Computed values

Task: estimate the DFT-HSE06 result for a (110) slab of HfAu2Zn (~9 Å thick).
Answer: theoretical E_gap 0.00 eV

Q: What does DFT-HSE06 give for Hf3Ni4Ge2Si2 in Immm?
A: The theoretical E_gap is 0.00 eV.

Q: What does DFT-PBEsol give for a (110) slab of TiRu2Ge in Fm-3m (slab thickness = 4.3 Å)?
A: The theoretical E_gap is 0.00 eV.

Q: What does DFT-HSE06 give for Mg2Ni10AsP3 in C2?
A: The theoretical E_gap is 0.00 eV.

Q: What does HSEsol give for a (010) slab of V3WRu2 in Cmmm (slab thickness = 19.1 Å)?
A: The theoretical E_gap is 0.00 eV.

Task: estimate the HISS result for ScTi2Ru3 in P4/mmm.
Answer: theoretical E_gap 0.00 eV

Q: What does DFT-r2SCAN give for a (100) slab of Ti2Pt in I4/mmm (slab thickness = 9.4 Å)?
A: The theoretical E_gap is 0.00 eV.

Q: What does HSE12s give for a (100) slab of MnAuZn2 in I-4m2 (slab thickness = 8.0 Å)?
A: The theoretical E_gap is 0.00 eV.

Q: What does B1WC give for Cs4Mg2SnSi in Amm2?
A: The theoretical E_gap is 0.93 eV.

Task: estimate the DFT-r2SCAN result for the (100) surface of CaCO3-IIIb in P-1 (8.7 Å film).
Answer: theoretical E_gap 5.20 eV

Q: What does r2SCAN+rVV10 give for a (10-10) slab of TlNO2 in P3121 (slab thickness = 15.9 Å) (remark: doubtful: the cells may differ in a second way, such as a distortion that only some of them made, so their differences needn't come from the stated change)?
A: The theoretical E_gap is 2.13 eV.

Q: What does DFT-HSE06 give for Sr4SiGeO8 in Pc?
A: The theoretical E_gap is 5.79 eV.